Calculated properties

Crystal, Method, Remark, Activation energy from the adsorbed reactant [eV]
the reaction CH3CH2C* → CH3CHC* + H* on Ru(0001), r²SCAN+rVV10//rev-vdW-DF2, the same calculation in rev-vdW-DF2 missed its lab check, 0.31
bond scission of adsorbed CH2CH2I that gives CH2ICH* and H* on molybdenum (110), rev-vdW-DF2, this method missed its lab check; a reactant or product has no intact minimum, 0.49